Simulation summary

Task: estimate the HISS result for SnSi4Ge5 (Imm2) (remark: doubtful).
Answer: conduction-band effective mass 0.25 m_e

Q: What does SCAN give for AgGaMgTe3 (Cm)?
A: The conduction-band effective mass is 0.10 m_e.

Q: What does r2SCAN give for Br5FrK4 (Immm)?
A: The conduction-band effective mass is 0.38 m_e.

Q: What does LDA give for C2SiTi (P-4m2) (remark: doubtful: the gap is so narrow that the bands may be inverted)?
A: The conduction-band effective mass is 0.50 m_e.

Q: What does r2SCAN give for Li2Na2P2Sr (R-3m)?
A: The conduction-band effective mass is 0.42 m_e.

Task: estimate the r2SCAN result for Cl6Cs2NaRh (P-3m1) (remark: doubtful).
Answer: conduction-band effective mass 1.83 m_e

Q: What does TASK give for As4CdSn2Zn (I-4)?
A: The conduction-band effective mass is 0.04 m_e.

Task: estimate the PBEsol result for LiZrRuP (F-43m) (remark: doubtful).
Answer: conduction-band effective mass 0.43 m_e